DFT results

r2SCAN+rVV10 run on Ag₂CdSnSe₃S (Cm, no. 8) finished: elastic shear modulus = 12 GPa, elastic modulus (E) = 33 GPa
r2SCAN run on ZrNbN (P4/nmm, no. 129) finished: elastic shear modulus = 105 GPa, elastic modulus (E) = 271 GPa
r2SCAN+rVV10 run on PbC₄O₄ (I4/mcm, no. 140) finished: elastic shear modulus = 25 GPa, elastic modulus (E) = 67 GPa
r2SCAN run on wurtzite-stannite Cu2CdGeS4 (Pmn21) finished: elastic shear modulus = 30 GPa, elastic modulus (E) = 79 GPa
r2SCAN run on Ba₂TiOF₆ (Cc, no. 9) finished: elastic shear modulus = 30 GPa, elastic modulus (E) = 77 GPa
r2SCAN run on Mn₂GaPaO₆ (R3, no. 146) finished: elastic shear modulus = 42 GPa, elastic modulus (E) = 114 GPa
r2SCAN+U run on Mg₂Nb₂VO₈ (C2/c, no. 15) finished: elastic shear modulus = 67 GPa, elastic modulus (E) = 176 GPa
r2SCAN+rVV10 run on AgInSiS4 (I-4) finished: elastic shear modulus = 14 GPa, elastic modulus (E) = 38 GPa
r2SCAN run on YSc₃Ni₄ (R3̄m, no. 166) finished: elastic shear modulus = 35 GPa, elastic modulus (E) = 93 GPa
r2SCAN+rVV10 run on Pr3Si2S8I (C2/c) finished: elastic shear modulus = 27 GPa, elastic modulus (E) = 69 GPa
r2SCAN run on clinopyroxene ZnSiO₃ (C2/c, no. 15) finished: elastic shear modulus = 52 GPa, elastic modulus (E) = 130 GPa
r2SCAN run on Nb₅GaB₂ (I4/mcm, no. 140) finished: elastic shear modulus = 135 GPa, elastic modulus (E) = 333 GPa
r2SCAN+D4 run on HfZrS6 (Pm) finished: elastic shear modulus = 25 GPa, elastic modulus (E) = 62 GPa
r2SCAN+rVV10 run on Sc₅SiTe₅ (C2/m, no. 12) finished: elastic shear modulus = 40 GPa, elastic modulus (E) = 98 GPa
r2SCAN+rVV10 run on BaAgBiSe3 (P21/m) finished: elastic shear modulus = 22 GPa, elastic modulus (E) = 56 GPa
r2SCAN run on La4Ni2InB6 (R-3m) finished: elastic shear modulus = 71 GPa, elastic modulus (E) = 168 GPa
PBEsol run on Zr5N6 (C2/m) finished: elastic shear modulus = 149 GPa, elastic modulus (E) = 366 GPa
r2SCAN run on Ti3Ta2B6 (Cmmm) finished: elastic shear modulus = 224 GPa, elastic modulus (E) = 523 GPa
r2SCAN run on NaLa₂OsO₆ (P2₁/c, no. 14) finished: elastic shear modulus = 55 GPa, elastic modulus (E) = 142 GPa
r2SCAN+rVV10 run on HgIn₄P₄S (Cm, no. 8) finished: elastic shear modulus = 29 GPa, elastic modulus (E) = 76 GPa
r2SCAN run on BaMg₉Cd₂ (I4₁/amd, no. 141) finished: elastic shear modulus = 31 GPa, elastic modulus (E) = 73 GPa
r2SCAN run on Gd₄Te₇ (P4̄m2, no. 115) finished: elastic shear modulus = 29 GPa, elastic modulus (E) = 74 GPa
r2SCAN run on Sr₂ZnSbP (Cmc2₁, no. 36) finished: elastic shear modulus = 28 GPa, elastic modulus (E) = 69 GPa
r2SCAN run on Y₆MnTe₂ (P6̄2m, no. 189) finished: elastic shear modulus = 32 GPa, elastic modulus (E) = 81 GPa